Computed values

At the HSE06 level, the (11-20) surface of Mn6CN2 (P-31m) (9.4 Å film) (remark: doubtful) shows a work function φ of 3.23 eV.

At the r2SCAN level, a neutral missing Mg atom in trigonal CaMg6Y2 (P-31m) (periodic cell with 54 atoms) shows a mean radial shift ⟨Δr⟩ of the defect's first neighbours (negative if inward) of -0.003 angstrom and a maximum host-atom displacement Δr_max of 0.176 angstrom.

According to r2SCAN, the (110) surface of Sc5Co4Cu (P4/mmm) (8.7 Å film) has a work function φ of 3.86 eV.

According to MS1, a neutral In vacancy (site 2 of 2) in In2Al5P4As3 (R3m) (42-atom cell) has a maximum local spin moment of 0.327 μB.

According to r2SCAN, monoclinic Ni2GaS3 (Cc) has a calculated energy band gap of 0.00 eV.

At the r2SCAN level, IrB (Cmcm) shows a mean atomic volume of 11.5 A^3/atom.

According to HSE06, the (100) tetragonal Zr8Au surface (I4/mmm) (slab thickness = 9.5 Å) has a DOS within ~0.2 eV of E_F of 0.871 states/eV per atom.

At the optB88-vdW level, neutral antisite Ti on the Hf sublattice (next to 3 S and 3 Se) in trigonal Hf2Ti2SSe7 (P3m1) (vs. pure elements, 36 atoms/cell) (remark: doubtful: it includes the strain energy of another functional's geometry) shows a defect formation enthalpy ΔH_f of 0.74 eV.

At the HSE06 level, the (110) cubic Ti2RuRh surface (Fm-3m) (slab thickness = 8.6 Å) shows a DOS within ~0.2 eV of E_F of 0.421 states/eV per atom.

According to PET-OMAD-S (machine-learned potential), the (110) tetragonal Pb2CdSnTe4 surface (P4mm) (slab thickness = 12.6 Å) has a γ_surf of 0.17 J m-2.

At the PBEsol level, orthorhombic V5Ru3 (Cmmm) shows a mean atomic volume of 13.0 A^3/atom.

According to HSEsol, a Pb dopant on a W site in monoclinic WAlO4 (C2/m) (1 in every 8 substituted) has a calculated widest gap in the density of states around E_F of 2.192 eV and a calculated highest occupied to lowest unoccupied eigenvalue gap of 2.192 eV.

According to AM05, a neutral Mn interstitial in tetragonal CsLiMnTe2 (I-4m2) (vs. pure elements, 45 atoms/cell) (remark: not the ground state; doubtful: it includes the strain energy of another functional's geometry) has a defect formation enthalpy ΔH_f of 2.49 eV.

According to HSE06, the (11-20) rhombohedral YHfP2 surface (R-3m) (slab thickness = 3.8 Å) (remark: doubtful: it includes the strain energy of another functional's geometry) has a γ_surf of 1.41 J m-2.

At the HISS+SOC level, a (010) film of Rb2AgNbS4 (~14 Å thick, outermost S replaced by O) shows a calculated smallest valence-to-conduction band gap at the same k-point of 3.473 eV.

At the LDA level, monoclinic NbTiS2Se2 (C2/m) shows a DOS within ~0.4 eV of E_F of 0.446 states/eV per atom.

At the PBEsol level, Cu4SiGeS6 (P1) shows a formation enthalpy of -0.43 eV atom⁻¹.

According to PET-OMat-S (machine-learned potential), tetragonal KRb3Li4Te4 (I4mm) has a transverse elastic wave velocity in the polycrystal of 1.737 km s⁻¹ and a Debye temperature derived from elastic moduli of 180.1 K.

According to PBEsol, orthorhombic Sc2Mo2Cr7Co (Cmm2) (pair in the close arrangement) has a DOS within ~0.4 eV of E_F of 1.037 states/eV per atom and an E(pair) − E(isolated defects) of -0.135 eV.

According to PBEsol, a W dopant on a Nb site in tetragonal TiTaNb2Co8 (P-4m2) (1 in every 4 substituted) (remark: doubtful) has a cell spin magnetic moment of 4.128 μB.

At the SevenNet-0 (machine-learned potential) level, the (100) tetragonal V4Co5 surface (I4/mmm) (slab thickness = 7.6 Å) shows a γ_surf of 2.88 J m-2.

According to Hartree-Fock, a neutral missing Ca atom in monoclinic CaFeSbO5 (C2/c) (periodic cell with 32 atoms) has a cell spin magnetic moment of 0.000 μB and a maximum local spin moment of 4.379 μB.

According to HSE06, a neutral N vacancy (site 2 of 4) in Zr8N7 (C2/m) (30-atom cell) has a DOS within ~0.4 eV of E_F of 0.295 states/eV per atom.

At the r2SCAN+D3(BJ) level, orthorhombic Sc4Te3SeCl4 (Fmm2) shows a mixing enthalpy with respect to Pmmn ScSeCl and Pmmn ScTeCl of 10.71 meV atom⁻¹.